formula, space group, case, theory, remark, result
YZrCo2, P4/mmm, "(110) surface, 6.8 Å film", HSE06, -, electronic density of states near the Fermi level (within about 0.2 eV) 0.494 states/eV per atom; spin polarization near the Fermi level -4.34 %
Hf2ZnIn, P4/mmm, "(110) surface, 10.7 Å film", r2SCAN, -, electronic density of states near the Fermi level (within about 0.2 eV) 0.945 states/eV per atom
Ba₃SnCl₂(100) surface, Immm, 9.5 Å film, LDA, -, electronic density of states near the Fermi level (within about 0.2 eV) 0.263 states/eV per atom
La2BiTe, I41/amd, -, LDA, -, electronic density of states near the Fermi level (within about 0.2 eV) 0.539 states/eV per atom
BaSr2Cu, R-3m, -, LDA, -, electronic density of states near the Fermi level (within about 0.2 eV) 1.116 states/eV per atom; mean magnitude of the group velocity on the Fermi surface 2.363 10⁵ m/s
ZrMoS₂Te₂, Cm, "two-dimensional structure, 1 layer", rVV10, -, electronic density of states near the Fermi level (within about 0.2 eV) 0.887 states/eV per atom
NiCuIn₄, -, "thin (101)-oriented layer, about 7 Å thick ({111} on the underlying cubic axes), with Au for the outermost In", HISS, -, electronic density of states near the Fermi level (within about 0.2 eV) 0.321 states/eV per atom
ScMnRh₂(110) surface, Fm3̄m, 8.7 Å film, PBEsol, -, electronic density of states near the Fermi level (within about 0.2 eV) 0.728 states/eV per atom; spin polarization near the Fermi level 9.91 %; largest on-site spin moment 3.869 Bohr magnetons
SrScSb(100) surface, P4/nmm, 11.3 Å film, r2SCAN+SOC, -, electronic density of states near the Fermi level (within about 0.2 eV) 0.919 states/eV per atom
Co₄Cu(110) surface, I4/m, 11.7 Å film, HSE06, "doubtful: the cells may be in different spin or electronic states, so their differences needn't come from the stated change", electronic density of states near the Fermi level (within about 0.2 eV) 0.227 states/eV per atom; spin polarization near the Fermi level 12.65 %; largest on-site spin moment 2.294 Bohr magnetons
SrCa₅Zn₆(010) surface, Cmmm, 7.8 Å film, r2SCAN, -, electronic density of states near the Fermi level (within about 0.2 eV) 0.806 states/eV per atom
Nb₆Cu₇(101̄1) surface, R3̄m, 4.2 Å film, HISS, -, electronic density of states near the Fermi level (within about 0.2 eV) 0.524 states/eV per atom